AK13 gives CsCd₄P₃ (No. 123) (remark: doubtful) a mean electronic relative permittivity of 7.522 and a long-wavelength refractive index (mean over directions) of 2.743.

DFT (LDA) predicts that Zn₃S₂Se (No. 71) has an energy of formation of -0.67 eV per atom.

PBEsol+SOC predicts that EuVNiAs2 (I-4m2) has a net moment of 1.59 μB per atom.

AFQMC predicts that rocksalt barium monoxide (No. 225) has a bulk modulus of 78 GPa. Experimentally, it has a bulk modulus of 74.06 GPa (298 K, isothermal).

PBEsol0 predicts that In3Al2P2Sb3 (R3m) (+3% biaxial strain in the (0001) plane) has a volume of 29.3 Å³ per atom.

evGW@r2SCAN predicts that ordered MgSe₀.₂₅Te₀.₇₅ (No. 121) (-0.8% biaxial strain in the (001) plane) has a calculated band gap of 4.03 eV.

OFR2 predicts that Mg3HfZr5N3 (Cm) has a density of states within about 0.4 eV of the Fermi level of 0.586 states/eV per atom.

DFT (r2SCAN) gives IrRe₃ (No. 221) an energy of formation of -0.11 eV per atom.

BEEF-vdW gives KB₃S₅ (No. 1) a shear modulus (Hill average) of 10.87 GPa, a Young's modulus (Hill average) of 28.53 GPa, a Poisson's ratio (Hill average) of 0.312, a longitudinal speed of sound in a polycrystal of 4.479 km/s and a transverse speed of sound in a polycrystal of 2.340 km/s.

PET-MAD-S 1.6 (machine-learned potential) gives Ti₅Ru (No. 123) a lowest optical phonon at the zone centre (negative if imaginary) of 111.1 cm⁻¹.

hybrid DFT (HSE06) predicts that MgAgScTe₃ (No. 8) has an energy of formation of -0.90 eV per atom.

GW (G0W0 from HSE06) predicts that AgCuZnTiSe₄ (No. 82) has a calculated smallest direct gap of 2.131 eV.

LAK predicts that La2Rh3Al (R-3m) has a density of states within about 0.2 eV of the Fermi level of 0.362 states/eV per atom.

PET-OMAD-S (machine-learned potential) gives Cs₃Bi₃SeS₅ (No. 8) an energy of formation of -0.81 eV per atom.

EAM (force field) gives TiTaW₂ (No. 216) a bulk modulus of 204 GPa.

r2SCAN+SOC predicts that Ca₂ScSe₃ (No. 71) (on the lattice of Ca2LaSe3) has a calculated band gap of 0.00 eV.

hybrid DFT (HSE06) predicts that HfNbW2C4 (Pmm2) has an energy of formation of -0.32 eV per atom.

r2SCAN+SOC predicts that W₃TiSi₈ (No. 123) has a density of states within about 0.4 eV of the Fermi level of 0.206 states/eV per atom.

DFT (LDA) predicts that ScAlB₄ (No. 191) (2 + 2 superlattice) (remark: doubtful: it includes the strain energy of another functional's geometry) has an energy of formation of -0.51 eV per atom.

hybrid DFT (HSE06) gives BaSr₂Zn (No. 139) a volume of 45.4 Å³ per atom.

MEAM (force field) predicts that Ti₃Pd₅ (No. 123) (+1.6% biaxial strain in the (110) plane) has an energy relative to the unstrained cell of 7.262 meV/atom and a mean in-plane stress, positive in tension of 4.597 GPa.

DFT-PBEsol gives Sr₃La₃AlGa₂Si₃ (No. 5) a lowest optical phonon at the zone centre (negative if imaginary) of 79.03 cm⁻¹.

PBEsol+SOC gives NaLiSnF₆ (No. 149) a calculated smallest direct gap of 5.377 eV.

DFT (r2SCAN) predicts that ScPd₄AlGa₂ (No. 123) (remark: doubtful: the k-mesh, or the interpolation on it, may be too coarse) has a lattice constant a of 4.396 Å and a lattice constant c of 6.263 Å.